First-principles data

| crystal | system | theory | remark | diffusion barrier for 10 Å of travel starting at the global-minimum site [eV] |
|---|---|---|---|---|
| added W atom in a-SiCN:H (H content 39 at.%) | q = 0, mean over supercells | DFT-r2SCAN | not checked against measurements; the glass is a bond-switching model; charge or spin leaves the guest in some cells; an electronic state is unsure; a saddle is unconfirmed; a lower path may be missing | 6.63 |